DFT results

Within r2SCAN meta-GGA, Bi_Ge or Bi_Si at the Si0.5Ge0.5/Ge(001) heterointerface (0.78×10¹⁴/cm²) (remark: the alloy is an ordered stand-in) is found to have a solute segregation energy ΔE_seg referenced to a bulk-like site in Ge of -0.06 eV and a segregation energy from bulk Si0.5Ge0.5 of 0.03 eV. Within r2SCAN+rVV10 with HSE06 band edges, Ca(001) on CaF2(110) (fluorite structure) is found to have a Schottky barrier height for electrons of 1.62 eV. Within a dielectric-dependent hybrid + SOC, BaZrO3/Ba0.5Pb0.5SnO3 on Ba0.5Pb0.5SnO3(001) (remark: this method failed a lab check: barrier for electrons) is found to have an Ec(Ba0.5Pb0.5SnO3) - Ec(BaZrO3) of -2.008 eV. Within r2SCAN+rVV10 with HSE06 band edges, P63/mmc Zn(0001) on F-43m SiGe(110) (remark: this method failed a lab check: a barrier's change between two metals on one substrate) is found to have a Schottky barrier height for electrons of 0.84 eV and a Schottky barrier height for holes of 0.17 eV. a film of HfC(100) (Fm-3m) on CaPdF6(11-20) (R-3) was studied in r2SCAN+rVV10 (remark: this method failed a lab check: work of separation), where its interface separation energy equals 2.80 J/m2. Within r2SCAN+rVV10 with HSE06 band edges, the SnO2(110) (P4_2/mnm)/SiC2N4(110) (Pn-3m) heterojunction is found to have an Ev(SnO2) - Ev(SiC2N4) of 0.56 eV and an Ec(SnO2) - Ec(SiC2N4) of -2.15 eV. Fm-3m Rh2P(110) on I-42d MgGeP2(110) was studied in r2SCAN+rVV10, where its minimum interfacial distance equals 2.24 Å and its interface dipole (ID) equals 0.37 eV. the V3Si–Si(001) interface, with La segregated at the interface was studied in r2SCAN with HSE06 band edges (remark: this method failed its lab check), where its Schottky barrier height for electrons equals 0.35 eV and its Schottky barrier height for holes equals 0.77 eV. the ZrTe2(0001) (P-3m1)/AlInN2(110) (Pmc2_1) [wurtzite (10-10)] interface was studied in r2SCAN+rVV10 with HSE06 band edges (remark: this method failed a lab check: a barrier's change between two metals on one substrate), where its Schottky barrier height for electrons equals 1.29 eV and its Schottky barrier height for holes equals 1.23 eV. a film of GeSb2Te4(0001) (R-3m) on NaAlF4(010) (Cmcm) was studied in r2SCAN+rVV10, where its interface separation energy equals 0.22 J/m2, its minimum interfacial distance equals 3.30 Å and its interface dipole (ID) equals 0.34 eV. the TaSi2(10-10) (P6_422)/Sr3Ti2O7(001) (I4/mmm) interface was studied in r2SCAN+rVV10 with HSE06 band edges (remark: this method failed a lab check: a barrier's change between two metals on one substrate), where its Schottky barrier height for electrons equals 0.15 eV and its Schottky barrier height for holes equals 3.30 eV. a film of TaS2(0001) (P6_3/mmc) on CuAl(001) (C2/m) was studied in r2SCAN+rVV10, where its interface separation energy equals 1.63 J/m2, its minimum interfacial distance equals 2.27 Å and its contact potential equals 2.06 eV.